DFT results

## CrRh3 (Pm-3m)
mTASK results
density of states within about 0.4 eV of the Fermi level: 0.924 states/eV per atom
spin polarisation near the Fermi level: 27.60 %
largest spin moment on one atom: 3.445 μB

## In3GaAs4 (P3m1)
PET-OMat-S+D3(BJ) (machine-learned potential) results
volume: 27 Å³ per atom

## fluorite-type PtSn2 (Fm-3m)
OFR2 results
density of states within about 0.4 eV of the Fermi level: 0.357 states/eV per atom

## NbVC (P3m1), P substituting for C (next to 6 V), 1 in 12
HSE results
density of states within about 0.4 eV of the Fermi level: 0.356 states/eV per atom

## NaLuPo2(11-20) surface (R-3m), thickness t = 4.4 Å
r²SCAN results
surface energy: 0.4 J/m²

## Sc5ZrRh4 (P4/mmm), (110) surface, 9.0 Å film
r²SCAN results
surface energy: 1.6 J/m²

## Sc4RuCo3 (P4/mmm), substitutional tantalum impurity at the scandium site (TaSc) (next to 8 Co), substituted fraction x = 1/16
GGA-PBEsol results
lattice constant a: 3.108 Å
lattice constant c: 12.30 Å
mean distance from the doped site to its 8 nearest neighbours: 2.571 Å
change in volume per atom: -0.062 %

## TiSnPt2Se8 (P3m1), substitutional antimony impurity at the tin site (SbSn), substituted fraction x = 1/4
optB88-vdW results
density of states within about 0.4 eV of the Fermi level: 0.309 states/eV per atom

## Sc2TiNbGe2 (P-4m2)
GGA-PBEsol results
bulk modulus: 114 GPa

## MgPt2Zn2Ga2(11-20) surface (R-3m), thickness t = 8.6 Å
HSE results
density of states within about 0.2 eV of the Fermi level: 0.278 states/eV per atom

## nickel monosilicide (NiSi) (Pmmn), (010) facet, thickness t = 9.8 Å
r2SCAN+rVV10 results
remark: doubtful: it includes the strain energy of another functional's geometry
surface energy: 2.1 J/m²

## Sr2CuO2Br (R-3m), substitutional iodine impurity at the bromine site (IBr), substituted fraction x = 1/4
r²SCAN results
calculated widest gap near the Fermi level: 2.797 eV
calculated gap between filled and empty levels: 2.797 eV